Simulation summary

1. α-cristobalite SiO₂(101) surface with 4.9 NH₂ groups per nm², etch step (*O)3Si(NH2) + HF(g) + H2O(g) → (*O)3SiF + H2O(g) + NH3(g) (HF replacing NH2, with H2O as the proton's relay), 1.63 nm² supercell: HSE06-D3(BJ)//r²SCAN+rVV10 with a ωB97M-V cluster correction (remark: not checked against measurements; the surface is metastable, as it has a lower form) E_coads (both molecules before reaction, negative when bound) -1.21 eV, ΣE(isolated products) − ΣE(isolated reactants) -0.66 eV, ΔE (separated reactants → adsorbed products) -1.48 eV, E_des (both gaseous products together) 0.82 eV